At the MACE-MPA-0 (machine-learned potential) level, MoPdRh7 (Imm2) shows a cell volume per atom of 14 Å3/atom.